First-principles data

| crystal | symmetry | case | expt. | method | remark | workfunction [eV] |
|---|---|---|---|---|---|---|
| HfSnS2Se2 | Pm | sheet, 1 layer | - | DFT-LDA | doubtful | 6.13 |
| PtNiGeSi | P21/m | (010) surface, 7.2 Å film | - | DFT (PBE) | - | 4.70 |
| Sr2PtAgAs2 | P-6m2 | (11-20) surface, 4.3 Å film | - | DFT (PBEsol) | - | 3.49 |
| WVSi4 | Cmmm, no. 65 | (010)-oriented surface, 7.8 Å slab | - | PBE+rVV10L | - | 4.37 |
| delta-titanium hydride | - | (110)-oriented surface, 6.2 Å slab | - | BLYP | - | 2.98 |
| TiNbO4 | - | (100) film, about 10 Å thick ({110} on the underlying tetragonal axes) | - | DFT (PBEsol) | - | 4.80 |
| Cu3Au-type Cu3Pd | - | (111)-oriented surface, 6.4 Å slab | - | DFT (PBE) | - | 4.95 |
| rutile molybdenum dioxide | - | (001)-oriented surface, 5.4 Å slab | MoO2 (P21/c): work function = 5.9 eV (photoemission spectroscopy) | rVV10 | - | 4.56 |
| CSi3 | R3m, no. 160 | (11-20)-oriented surface, 8.3 Å slab | - | DFT (PBEsol) | - | 4.68 |
| C40 niobium disilicide | - | (0001)-oriented surface, 6.6 Å slab | NbSi2 (P6222): work function = 4.34 eV | DFT (PBE) | - | 4.07 |
| C49 TiSi2 | Cmcm | (001) surface, 8.9 Å film | TiSi2 (Fddd): work function = 4 eV | DFT (PBEsol) | - | 4.54 |
| CoNiGeSi | Pmn21 | (010) surface, 10.7 Å film | - | DFT (PBE) | - | 4.69 |